Computed values

Compound & Case & Theory & Remark & Desorption energy of the gas-phase product [eV] \\
\hline
β-Si3N4(0001) with 6.0 OH and 6.0 NH per nm² & etch step (*N)2SiF2 + HF(g) + H2O(g) → (*N)SiF3 + *NH + H2O(g) (HF breaking the Si-N back bond, with H2O as the proton's relay; once the site has reacted with 1 HF; the site also has a dative bond to *NH2), 1.50 nm² cell & rev-vdW-DF2//r2SCAN+rVV10 & not checked against measurements; a better way to the gas may need less; the surface is metastable, as it has a lower form & 0.46 \\